DFT results

We ran HSE06 hybrid DFT on an interstitial O2 molecule in amorphous InGaZnO4 of low density (5.24 g/cm³) (mean over sites beside voids) (remark: a learned potential made the glass; not checked against measurements; only 4 of 8 sites gave a value; it may sooner change its charge at most sites; a lower hop is often missed; one hop doesn't show how mobile it is; the sites that gave a value needn't be typical) and found that its lowest single-hop diffusion barrier for O₂ (q = 0) is 2.03 eV.
When amorphous indium gallium zinc oxide (In:Ga:Zn = 4:1:1 in atomic ratio) with interstitial oxygen (mean over sites) is calculated with HSE06 hybrid DFT (remark: a learned potential made the glass; not checked against measurements; it may sooner change its charge at most sites; a lower hop is often missed), the lowest single-hop barrier (charge -2, the spare oxide ion moves on) is 0.98 eV and the lowest single-hop barrier (charge 0, the O-O bond passes to another pair of O) is 1.40 eV.